Computed values

diamond-cubic Ge [Fd-3m], Sb on Ge's site next to a vacancy of Ge, at the measured lattice, charge -2, spin 1/2, about Cs symmetry, nucleus: Sb with 3 Ge at 2.64 to 2.65 Å, part of the defect, 3.37 Å from the atom with the most spin
functional: PBEsol on HSE06 geometries
remark: probably depends on the cell's size; the isotropic part lacks core polarization; in a test radical the isotropic part was over 25% off the all-electron value
isotropic ¹²¹Sb hyperfine coupling a: -21.3 MHz
axial ¹²¹Sb hyperfine coupling b (A∥ = a + 2b): -1.21 MHz